Calculated properties

1. gas-phase dissociative electron attachment e⁻ + Ta(O)Me → TaMe + O⁻: PBE0-D3(BJ)//ωB97X-D3(BJ) (remark: not checked against measurements) thermochemical threshold energy at 0 K 6.61 eV
2. bare α-Al2O3(1-102), recoil ejection of Al from the surface, one trajectory with 19.8 eV imparted along the outward normal to Al lying 0.41 Å below the uppermost atom and held to the surface by 5 Al-O bonds, 1.22 nm² surface cell at 0 K: r2SCAN molecular dynamics kinetic energy of the Al along the normal (at 42.14 fs) 5.01 eV, kinetic energy of the Al along the normal (at 51.17 fs) 4.05 eV, kinetic energy of the Al along the normal (at 61.05 fs) 3.29 eV, kinetic energy of the Al along the normal (at 71.77 fs) 2.74 eV, kinetic energy of the Al along the normal (at 83.26 fs) 2.36 eV
3. CH2C(O)CHC(ads) on Mo(110): RPBE//rev-vdW-DF2 (remark: the same calculation in rev-vdW-DF2 missed its lab check) formation energy (against CH4(g), H2O(g) and H2(g)) 4.29 eV
4. monoclinic ZrO2 (P21/c), Mo on Zr's site, net spin 1 μB at charge +1 and 2 μB at charge 0: DD-r2SCAN (remark: such values missed their lab check) vertical emission energy if radiative (electron capture at charge +1) 2.02 eV, vertical photoionization energy (electron release from charge 0) 4.12 eV
5. freestanding HfO2 membrane with (112) faces and 8 cation layers, derived from the tetragonal P42/nmc polymorph, Miller indices based on a 3.6 × 3.6 × 5.2 Å unit cell, replacement of 3 O with 2 N, 1 such per 36 Å² cell on each surface: r2SCAN+rVV10 (remark: not checked against measurements; the film left that phase as it relaxed, and what it became depends on the search) mean bond length of O bound to 3 cations (at the face with the higher vacuum level) 2.13 Å, mean Bader charge of O bound to 3 cations (at the face with the higher vacuum level) -1.33 e
6. SiF2I2_ad → SiF2I_ad + I_ad on δ-Ni2Si (100) (Ni-terminated, axes b < a < c): harmonic transition-state theory on r2SCAN+rVV10//rev-vdW-DF2 (remark: the same calculation in rev-vdW-DF2 missed its lab check on barriers) log10 of the forward rate constant in s⁻¹ (200 °C) 9.8, log10 of the forward rate constant in s⁻¹ (300 °C) 10.3, log10 of the forward rate constant in s⁻¹ (400 °C) 10.6, log10 of the reaction probability per collision from the gas (300 °C) 0.0
7. film of HfO2 on SiO2-covered Si(001), Si atom (bonded to 1 O at 1.64 Å and 3 Si at 2.43 to 2.56 Å; 1.5 Å from the defect's centre; 0.1 Å into the Si from the Si/SiO2 interface at the channel's lower face) at an O vacancy (charge 0; 1.3 Å into the amorphous SiO2 from the Si/SiO2 interface at the channel's lower face) in a stack: HSE06 hybrid DFT (remark: one small model of the interface) intrinsic-atomic-orbital (IAO) charge of Si (ground state) 0.53 e
8. a-InGaZnO4 model prepared by cooling at 270 K/ps, In atom (bonded to 6 O; 3.09 Å from the defect) at interstitial H (charge -1; as H on metal; nearest metals Ga at 1.6 Å, Zn at 2.3 Å, Zn at 2.5 Å, In at 3.1 Å and Ga at 3.1 Å): r2SCAN meta-GGA (remark: such values missed their lab check, which had only other elements; a learned potential made the glass; usually not the lowest form at this charge) quadrupole coupling C_Q of ¹¹⁵In 362 MHz, field-gradient asymmetry η 0.61
9. α-cristobalite SiO2(101) surface with 4.9 single silanol groups per nm², band of the symmetric N-C stretch of CH3 bonded to N (mixed with the rock of CH3 bonded to N; one mode per cell) at the reacting site after the step O-Hf(C5H5)(NMe2)2* → O-HfH(C5H5)(NMe2)* + MeN=CH2 (earlier: HfCp(NMe2)3 binds at O-H and loses NMe2 as HNMe2), computational cell 1.6 nm² in area: DFT (PBEsol) (remark: the product may have lower forms) mean length of the stretching bonds 1.451 Å
10. amorphous In-Zn-O with In:Zn = 1:1, In atom (bonded to 6 O; 2.96 Å from the defect) at interstitial H (charge -1; as a hydroxyl; nearest metals Zn at 2.7 Å, In at 2.7 Å, In at 2.8 Å, Zn at 2.8 Å and In at 3.0 Å): r2SCAN meta-GGA (remark: not checked against measurements; a learned potential made the glass; it may ionize in a larger cell; metals trap two of the electrons, and in HSE06 such forms are almost never as stable as charge +1; includes a lasting rearrangement of the glass; without the cell's charged background, about 0.2 eV higher per unit of positive charge; with the core hole its sign may differ) initial-state In 1s binding-energy shift (relative to its element's mean in the defect-free film) 0.03 eV, initial-state In 1s binding-energy shift (relative to the same atom without the defect) 0.12 eV
11. amorphous In-Ga-Zn-O (In:Ga:Zn = 1:4:1), O atom (bonded to 2 Ga and 1 Zn; 2.69 Å from the defect) at an O vacancy (charge +2; the missing O was bonded to 1 In and 2 Ga; nearest metals Ga at 1.7 Å, Ga at 2.1 Å, In at 2.8 Å, Zn at 3.0 Å and Ga at 3.4 Å): LAK on r2SCAN geometries (remark: such values missed their lab check; a learned potential made the glass) quadrupole coupling C_Q of ¹⁷O 4.60 MHz
12. F⁻ attack on a Ga(OH)F(H2O)-OGa(OH)2(H2O) cluster representing Ga2O3 with Ga–O bond rupture in aqueous medium, 3 additional explicit H₂O, etchant at 1 mol L⁻¹, path starting with binding of the new group at the metal center: r2SCAN-D4/SMD//B3LYP-D4 (remark: this method missed its lab check; the change with temperature is unreliable; the metal has fewer neighbors than in many solids, so may react far more easily than its film; the metal may hold too few waters; ωB97M-V's barriers on metals are below measured ones; forms with a further bridge, which can be much lower, were left out) log10 of the Eyring rate per bond in s⁻¹ (80 °C, 1 mol/L of etchant) 9.2
13. single O vacancy in the near-interface region of an amorphous Al2O3/(-201)-oriented β-Ga2O3 structure, 1.1 Å into the β-Ga2O3 from interface 1, total charge 0, reaction: the O vacancy + H2 → 2 H on its cations: RPBE (remark: one path at one site in one model; not checked against measurements) energy of the initial state relative to the neutral site alone and H2 in the gas 2.90 eV, energy of the transition state relative to the neutral site alone and H2 in the gas 3.17 eV, energy of the final state relative to the neutral site alone and H2 in the gas 2.18 eV
14. lone Cl adatom on the bare (010) face of NiSi (space group No. 62 in the Pnma setting, b shortest): transition-state theory on rev-vdW-DF2 with r2SCAN+rVV10's prefactor (remark: the same calculation in r2SCAN+rVV10 missed its lab check on barriers; probably depends on the cell's size; the thin slab distorts; the surface is metastable, as it has a lower form) rate per path of hopping in the second easiest direction (25 °C) 0.022 s⁻¹, rate per path of hopping in the second easiest direction (100 °C) 14 s⁻¹, rate per path of hopping in the second easiest direction (250 °C) 22000 s⁻¹, rate per path of hopping in the second easiest direction (400 °C) 1.3e+06 s⁻¹
15. I adatom on Si-terminated tetragonal WSi2(112): rev-vdW-DF2 (remark: this method missed its lab check on binding energies) harmonic free energy of adsorption at 10 Pa (200 °C) -1.76 eV, harmonic free energy of adsorption at 10 Pa (300 °C) -1.56 eV, harmonic free energy of adsorption at 10 Pa (400 °C) -1.35 eV
16. bare Ag(111), ordered monolayer of the carboxylic acid C19H38O2 (R-COOH → RCOO* + ½ H2, R = octadecyl), 4.63 molecules per nm², 1 per cell: rev-vdW-DF2 (remark: this kind of calculation missed its lab check) monolayer thickness (from the uncoated surface's top atom to the molecules', not counting H) 21.1 Å
17. monoclinic ScAl7N8 (Cm, #8), B on the Al site, ordered alloy, Wyckoff position 4b, coordinated by 4 N at an average distance of 1.89 Å: DD-RSH-CAM transition level above valence band (0/-1) 5.84 eV, transition level below conduction band (0/-1) 0.17 eV
18. gas-phase dissociative ionization e⁻ + Bi(NMe2)2 → Bi(NMe2) + NMe2⁺ + 2 e⁻: CCSD(T)//ωB97X-D3(BJ) (remark: not checked against measurements; a ground state's spin is unsure; the ion is taken intact, though it has a lower isomer) thermochemical threshold energy at 0 K 10.39 eV
19. amorphous In-Ga-Zn-O (In:Ga:Zn = 1:1:2), O atom (bonded to 1 In and 3 Zn; 3.13 Å from the defect) at an O vacancy holding one H (charge +1; as H on metal; the missing O was bonded to 1 In, 1 Ga and 2 Zn; nearest metals Zn at 1.9 Å, Zn at 1.9 Å, In at 2.3 Å, Ga at 2.9 Å and Ga at 3.6 Å): r2SCAN meta-GGA (remark: such values missed their lab check; a learned potential made the glass) quadrupole coupling C_Q of ¹⁷O 2.21 MHz, field-gradient asymmetry η 0.54
20. gas-phase reaction [Y(NCO)3]2 → 2 Y(NCO)3: a collision-limit estimate on PBE0-D3(BJ) (remark: not checked against measurements; the dimer is a loose pair) log10 of an upper bound on the high-pressure rate constant in s⁻¹ (200 °C) -5.5, log10 of an upper bound on the high-pressure rate constant in s⁻¹ (300 °C) -1.3, log10 of an upper bound on the high-pressure rate constant in s⁻¹ (400 °C) 1.7
21. Ir (Fm-3m), free-standing 0.82 nm diameter [110] nanowire, 10 atoms per repeat: PBEsol + non-self-consistent spin-orbit coupling on rescaled r2SCAN geometries (remark: functionals differ widely on its moments) density of states at the Fermi level 1.75 states/(eV atom)
22. surface dissociation step AlHF2* + * → AlF2* + H* on Al/Rh-terminated RhAl(110): RPBE//rev-vdW-DF2 activation barrier from the adsorbed reactant 0.03 eV, energy of the transition state relative to the gas-phase reactant -2.00 eV
23. unrelaxed (coherent) Si0.75Ge0.25(001)-(2×1) layer with the in-plane lattice of Si, −1.0% strain, Cl-terminated surface, reaction GeH4(g) + Cl* → H* + GeH3Cl(g) (exchange with a surface group; the two bonds swap partners) at a surface Si atom, slab model with a 2.36 nm² lateral cell: r2SCAN+rVV10 (remark: one random arrangement of the alloy) zero-point correction to the activation barrier (from the adsorbed state) 0.00 eV, zero-point correction to the transition-state energy (relative to the separated reactants) 0.02 eV, zero-point correction to the adsorption energy before reaction 0.02 eV, zero-point correction to the reaction energy (from the separated reactants to the separated products) 0.03 eV
24. bare W(110), surface W atom (bonded to 10 W, and to N of the adsorbate; 0.1 Å above the adsorbate-free surface's top heavy atom) beside reacted SiMe3(NHSiMe3) (split into C5H16NSi2 (on W) and CH3 (on W)), coverage 0.88 per nm²: r2SCAN+rVV10 (remark: other products may be lower) shortest bond length W-W 2.73 Å, longest bond length W-W 3.23 Å, bond length W-N (to the adsorbate) 2.26 Å